α-quartz SiO2 (P3221), Mg on Si's site next to N on O's site, charge +2, spin 1/2, about C1 symmetry, nucleus: O with 1 N at 1.31 Å and 1 Si at 1.69 Å, 1.31 Å from the atom with the most spin by HSE06 hybrid DFT => p-orbital spin population in the atom's PAW sphere 0.090 electrons